Simulation summary

## RbK2IF8 (space group I-4m2)
r²SCAN results
energy of formation: -2.33 eV per atom

## orthorhombic C1 I14 Zr6 (space group Cmce)
r2SCAN+rVV10 results
energy of formation: -1.15 eV per atom

## orthorhombic Ag1 Cl4 Li3 (space group Pmn21)
r²SCAN results
energy of formation: -1.70 eV per atom

## tetragonal Ga1 Ir5 Ti4 (space group P4/mmm)
r²SCAN results
energy of formation: -0.87 eV per atom

## cubic Ag6 Al1 Ba12 (space group Im-3)
r²SCAN results
energy of formation: -0.16 eV per atom

## orthorhombic Au2 Cs2 Te4 V1 (space group C222)
r2SCAN+rVV10 results
energy of formation: -0.64 eV per atom

## tetragonal Nb2 Sn1 Ti1 (space group P42/mmc)
r²SCAN results
energy of formation: -0.25 eV per atom

## tetragonal Ge1 Ru2 Si1 Sr2 (space group P4mm)
r²SCAN results
energy of formation: -0.59 eV per atom

## orthorhombic Au1 Ca1 Pd1 (space group Imma)
r²SCAN results
energy of formation: -0.75 eV per atom

## orthorhombic Ir1 Ti2 Zn5 (space group Pbam)
r²SCAN results
energy of formation: -0.32 eV per atom

## CH6Br3CaN3 (space group Pnma)
r2SCAN+rVV10 results
energy of formation: -0.82 eV per atom

## orthorhombic Mg3 Pd1 (space group Cmcm)
r²SCAN results
energy of formation: -0.38 eV per atom